First-principles data

Li2MgGeS4 in I-4 by r²SCAN → shear modulus 19 GPa, E-modulus 49 GPa